Calculated properties

Q: What does r2SCAN+rVV10 give for a surface O atom (bonded to 3 Mo, and to Ga of the adsorbate; 0.2 Å above the adsorbate-free surface's top heavy atom; one of 2 alike) beside reacted GaEt3 (split into C4H10Ga (on O) and C2H5 (on Mo)) on Mo(110)-(2×1) with 0.5 ML of O in threefold hollow sites (coverage = 0.89/nm2) (remark: other products may be lower)?
A: The smallest bonded O–Mo distance is 2.08 angstrom, the longest O–Mo bond length is 2.21 angstrom and the r(O_surf–Ga_ads) is 2.03 angstrom.

Task: estimate the HSE06 on r2SCAN geometries result for the recoil ejection of SiF from the surface of initially bare Si(100), with buckled dimers (p(2×2)), then modified (added F: 6.8 per nm²) (kick along the outward normal to the group SiF as a whole, which has 3 Si-Si bonds to the surface and whose Si lies 1.51 Å below the highest atom, 1.18 nm² cell at 0 K) (remark: the same calculation in r2SCAN missed its lab check on differences between elements' cohesive energies).
Answer: unrelaxed removal energy of neutral SiF (all atoms fixed) 6.42 eV

Q: What does ωB97M-V/C-PCM//B3LYP-D4 give for aqueous-phase scission of the gallium–arsenic bond in Ga(OH)2(H2O)-AsH2 (a molecular model for GaAs) by H3PO4 (6 additional explicit water molecules, 1 M etchant, pathway in which the metal first binds the incoming group) (remark: this method missed its lab check; the metal has fewer neighbors than in many solids, so may react far more easily than its film; the metal may hold too few waters; ωB97M-V's barriers on metals are below measured ones)?
A: The maximum Gibbs energy rise from the reactants or any minimum to a later transition state at 25 °C is 94.3 kJ mol⁻¹ and the log10 of the per-bond transition state theory rate in s⁻¹ at 25 °C in 1 M etchant is -3.7.

Q: What does r2SCAN+rVV10 give for the reaction O-InMe2* + O3 → O-InMe(OOOMe)* (oxidant's insertion; following O-H* + InMe3 → O-InMe2* + CH4; the grafted In is bonded to one O and one OH of the surface) on α-cristobalite SiO2(101) with 4.9 single silanols per nm² (1.63 nm² cell) (remark: the surface has already gained unpaired spins)?
A: The ΔZPE‡ (transition state minus adsorbed state) is 0.00 eV and the zero-point vibrational energy (ZPVE) correction to the adsorption energy of the reactant before it reacts is -0.03 eV.